DFT results

Formula & Space group & Theory & Share of the lattice thermal conductivity that is tunnelling between modes at 300 K by the Boltzmann equation in HSE06 [%] & Ratio of the lattice thermal conductivity in HSE06 at 300 K in the best direction to that in the worst & Lattice thermal conductivity in HSE06 at 300 K in the worst direction [W/(m K)] & Mean width of the phonons, as a share of their frequency, in HSE06 at 300 K [%] & Mean lattice thermal conductivity at 300 K by the Boltzmann equation in HSE06 [W/(m K)] \\
\hline
NaTa3Ir3CuSnGeSb2 & R3m & Boltzmann equation in the hybrid HSE06 & 1.08 & 3.5 & 2.97 & 0.5 & 7.99 \\